| Compound | Case | Method | Maximum harmonic frequency ω_max [1/cm] |
|---|---|---|---|
| [Zr(HPO4)2(OH)(H2O)2]- (solvent: water) | pentagonal bipyramidal, singlet, ligand bound by 4 phosphoryl O, protonated at phosphoryl O ×2; ligand, in any protonation state: phosphate | B3LYP-D4/C-PCM with no outer waters | 3840 |
| [Hf(C3H4O3)(OH)4]²⁻(aq) | distorted octahedral, singlet, ligand bound by 1 alcohol O and 1 carboxyl O; ligand, in any protonation state: L-lactate | B3LYP-D4/C-PCM with no outer waters | 3842 |